Computed values

FeRu2Ta (Fm-3m, #225)
functional: PBEsol+DMFT
largest lasting moment of a d shell in the paramagnet: 2.803 μB
largest instantaneous moment of a d shell: 2.974 μB

CoPd (P-6m2), Al substituting for Co (next to 9 Co and 3 Pd), 25% Al
functional: PBEsol+DMFT
largest lasting moment of a d shell in the paramagnet: 1.817 μB
largest instantaneous moment of a d shell: 1.974 μB